Calculations on BaSb2 [P21/m] (-1.5% uniaxial strain along [010]) with PET-MAD-S 1.6 (machine-learned potential) yield a strain energy of 1.043 meV atom⁻¹ and a σ_uniaxial (tensile > 0) of -0.628 GPa.
With MACE-MPA-0 (machine-learned potential), we obtain for LiF [Fm-3m] (-1% uniaxial strain along [001]) a strain energy of 0.259 meV atom⁻¹ and a σ_uniaxial (tensile > 0) of -0.975 GPa.
With PBEsol, we obtain for ordered Mg0.25Cd0.25Zn0.5S [P3m1, no. 156] (+2% biaxial strain parallel to (0001), zero out-of-plane strain) a strain energy of 7.671 meV atom⁻¹ and a mean in-plane stress σ∥ (positive = tensile) of 2.761 GPa.
With SevenNet-l3i5 (machine-learned potential), we obtain for HfWMo2N4 [P2/m, no. 10] ((100) plane strained biaxially by +1%) a strain energy of 3.534 meV atom⁻¹ and a mean in-plane stress σ∥ (positive = tensile) of 5.371 GPa.
With GFN1-xTB (tight binding), we obtain for zinc-blende AlAs [F-43m] (-3% biaxial strain in the (001) plane, other dimensions held) a strain energy of 20.04 meV atom⁻¹ and a mean in-plane stress σ∥ (positive = tensile) of -5.275 GPa.
With MACE-MPA-0 (machine-learned potential), we obtain for thortveitite-type Y2Si2O7 (+1.5% [010] uniaxial strain) a strain energy of 0.958 meV atom⁻¹ and a σ_uniaxial (tensile > 0) of 1.570 GPa.
With PET-OMAD-S+D3(BJ) (machine-learned potential), we obtain for Se [P3121] (-2.25% biaxial strain in the (0001) plane) a strain energy of 3.716 meV atom⁻¹ and a mean in-plane stress σ∥ (positive = tensile) of -1.294 GPa.
Calculations on CaBe2CS [P3m1] (+3.6% biaxial strain in the (0001) plane, other dimensions held) with PBE yield a strain energy of 22.39 meV atom⁻¹ and a mean in-plane stress σ∥ (positive = tensile) of 7.152 GPa.
Calculations on ordered LiTa0.5Nb0.5O3 [Pmm2, no. 25] (+1.2% [010]/[001] shear strain) with CHGNet 0.3.0 (machine-learned potential) yield a strain energy of 0.149 meV atom⁻¹ and a shear stress σs of 0.319 GPa.
Calculations on Pt10PbSnSi2 [Pmmm, no. 47] (+3.6% [100]/[010] shear strain) with PET-OMAD-S (machine-learned potential) yield a strain energy of 3.383 meV atom⁻¹ and a shear stress σs of 1.921 GPa.
With PET-OMat-S (machine-learned potential), we obtain for cubic LaAlO3 [Pm-3m] (+1.5% shear strain between [110] and [001]) a strain energy of 1.167 meV atom⁻¹ and a shear stress σs of 2.233 GPa.
Calculations on InGa5P3As3 [Pm, no. 6] (+3% [001] uniaxial strain) with GFN1-xTB (tight binding) yield a strain energy of 5.554 meV atom⁻¹ and a σ_uniaxial (tensile > 0) of 2.488 GPa.